DFT results

We ran optB88-vdW on the As_Se defect (next to 3 Ti) in TiPtSe4 [P-3m1] (6.25% As-doped) and found that its density of states within about 0.4 eV of the Fermi level is 0.251 states/eV per atom.
When Sr2ZrRuO6 [I4/m] is calculated with PBEsol, the density of states within about 0.4 eV of the Fermi level is 0.295 states/eV per atom, the spin polarisation near the Fermi level is -59.89 % and the largest spin moment on one atom is 1.388 μB.
We ran PBE+D3(BJ) on HfTe2 [P-3m1] (ε_biaxial = -2%, strain plane (0001)) and found that its density of states within about 0.4 eV of the Fermi level is 0.307 states/eV per atom.
When the Ti_Nb× defect in TiTaNbC3 [P3m1] (supercell of 24 atoms) is calculated with revPBE, the density of states within about 0.4 eV of the Fermi level is 0.317 states/eV per atom.
We ran PBEsol on TiNbO4 [P-421m] and found that its density of states within about 0.4 eV of the Fermi level is 0.522 states/eV per atom.
We ran PBE on Li4Mg8Ga3Ag [Pm-3m] and found that its density of states within about 0.4 eV of the Fermi level is 0.239 states/eV per atom and its energy of mixing from LiMg2Ag and LiMg2Ga in the Fm-3m structure is -17.20 meV/atom.
We ran rev-vdW-DF2 on the S_Se× defect (next to 3 W) in NbW3S5Se3 [Cm] (supercell of 24 atoms) (remark: doubtful) and found that its density of states within about 0.4 eV of the Fermi level is 0.256 states/eV per atom.
We ran LDA on the Ni_Co defect in FeCo2Pt [C2/m] (5.56% Ni-doped) and found that its density of states within about 0.4 eV of the Fermi level is 1.188 states/eV per atom, its spin polarisation near the Fermi level is -32.55 %, its net spin moment of the cell is 52.95 μB and its largest spin moment on one atom is 2.406 μB.